AuNb3N (Cmcm) was studied in r2SCAN meta-GGA, where its Nb–N nearest-neighbor distance equals 2.12 Å and its Nb–Au nearest-neighbor distance equals 2.83 Å.
InRh2Ca (P4/mmm) was studied in r2SCAN meta-GGA, where its computed band gap Eg equals 0.00 eV.
MnLaSi (P4/nmm) was studied in r2SCAN meta-GGA, where its n(Si 3p) per atom summed over filled states equals 3.3 and its Si 3p-band center vs. EF (occupied states) equals -2.50 eV.
Within r2SCAN meta-GGA, RbYSe2O6 (Pnma) is found to have an average net Bader charge per Rb atom of 0.88 e, an average net Bader charge per Y atom of 2.33 e, an average net Bader charge per Se atom of 2.07 e and an average net Bader charge per O atom of -1.22 e.
C6H10Br4FeN2 (P2_1/m) was studied in r²SCAN+rVV10, where its electron band mass equals 9.10 m0.
La2YFeBi (P4/mmm) was studied in r²SCAN+rVV10, where its unscreened Drude plasma energy equals 4.39 eV, its minimum unscreened plasma energy over polarizations equals 3.65 eV, its lowest plasmon energy ħω_pl equals 12.76 eV, its solar absorptance of an opaque sample equals 49 %, its light transmittance τv of a 10 nm layer equals 28 % and its spectral extent of optical hyperbolicity equals 0.00 eV.
Mo2BiAgO8 (I-4m2) was studied in r²SCAN shifted to the HSE06 gap + spin-orbit coupling, where its direct absorption onset at α = 1 μm⁻¹ equals 3.08 eV, its computed blueshift of the absorption onset from the bandgap equals 0.09 eV, its direct absorption onset at α = 10 μm⁻¹ equals 4.79 eV, its α_direct at λ = 589 nm equals 0.00 per μm and its ideal solar cell efficiency for a 0.5 μm thick absorber with direct absorption only equals 3.4 %.
Within r²SCAN+U, GaNpSn2Br8 (P2/m) is found to have an avg. Bader vol. (Ga) of 24.4 Å³, an avg. Bader vol. (Np) of 22.4 Å³, an avg. Bader vol. (Sn) of 24.4 Å³ and an avg. Bader vol. (Br) of 41.0 Å³.
Within r2SCAN meta-GGA, Ga2Co2La7 (Cmmm) is found to have a Drude plasma energy ħΩ_p of 2.69 eV, a r.m.s. Fermi speed of 3.04 ×10⁵ m/s, a ρ·λ of 22.4 ×10⁻¹⁶ Ω m², a plasma frequency along the direction where it is lowest of 2.42 eV, a maximum plasma energy ħω_p of 2.89 eV and a ρλ product along the best axis of 19.9 ×10⁻¹⁶ Ω m².
Within r2SCAN meta-GGA, KCa(CO3)F (P-6m2) is found to have an energy separation ΔE to the next valence band of 1.33 eV.
elpasolite LuNaK2F6 was studied in HSE06 hybrid DFT, where its computed band gap Eg equals 8.39 eV.
Zn2AgBa3 (P4/mmm) was studied in r2SCAN meta-GGA, where its G equals 14.0 GPa, its elastic modulus equals 35.0 GPa, its Poisson's ratio ν equals 0.25, its ρ_calc equals 5.29 g/cm^3, its B equals 23.3 GPa and its elastic anisotropy index Aᵁ equals 0.06.
Within r2SCAN meta-GGA, Mg2ZrPd (F-43m) is found to have an avg. Bader vol. (Mg) of 7.1 Å³, an avg. Bader vol. (Zr) of 19.5 Å³ and an avg. Bader vol. (Pd) of 40.2 Å³.
Fe2CdTlI8 (P1) was studied in r²SCAN+U+rVV10, where its net magnetization equals 0.00 Bohr magnetons per atom.
rhombohedral pyrochlore Zn2La3Sb3O14 was studied in r2SCAN meta-GGA, where its G equals 81.7 GPa, its elastic modulus equals 211 GPa, its Poisson's ratio ν equals 0.29, its ρ_calc equals 6.54 g/cm^3, its B equals 166 GPa and its elastic anisotropy index Aᵁ equals 0.02.
HfTiC (C2/m) was studied in r2SCAN meta-GGA, where its Vzz at the Hf nucleus equals 4.46 ×10²¹ V/m², its quadrupole asymmetry parameter for hafnium equals 1, its abs(CQ) for Hf equals 363 MHz, its maximum hafnium nuclear quadrupole resonance (NQR) frequency equals 69.5 MHz, its Vzz at the Ti nucleus equals 1.96 ×10²¹ V/m² and its quadrupole asymmetry parameter for titanium equals 0.66.
Within r2SCAN meta-GGA, Pd3TiSc2 (Cmmm) (remark: elastically unstable) is found to have a ρ_calc of 7.30 g/cm^3.
IrZr2 (Pnma) was studied in r2SCAN meta-GGA, where its Zr 4d partial density of states at the Fermi level per eV per Zr atom equals 0.80 and its Ir 5d partial density of states at the Fermi level per eV per Ir atom equals 0.26.
CsMoS2O8 (P-3) was studied in r²SCAN+U, where its Curie temp. equals 4.1 K, its magnetic transition temperature from mean-field theory (MFT) equals 8.6 K, its asymptotic Curie temperature equals 8.6 K and its magnon energy bandwidth equals 2.2 meV.
Within r2SCAN meta-GGA, Cu4Y3Si4 (Immm) is found to have an average net Bader charge per Y atom of 1.66 e, an average net Bader charge per Cu atom of -0.33 e and an average net Bader charge per Si atom of -0.91 e.
WGaCdO5 (C2/c) was studied in r²SCAN+U, where its me*[010] equals 0.40 m0, its electron effective mass m* along a direction tilted 13° from the reciprocal axis a* equals 0.46 m0 and its electron effective mass me* at 13° from c equals 0.54 m0.
V9O22 (P2_1) was studied in HSE06 hybrid DFT, where its computed band gap Eg equals 1.95 eV.
Within r2SCAN meta-GGA, Sn2ZnLa5 (I4/mcm) is found to have an average volume per atom of 31.5 Å³/atom.
Within HSE06 hybrid DFT, SnZnCs2 (Cmcm) is found to have a computed lowest direct bandgap of 1.06 eV, a computed Eg^SOC of 1.07 eV and a computed Eg^dir (with SOC) of 1.07 eV.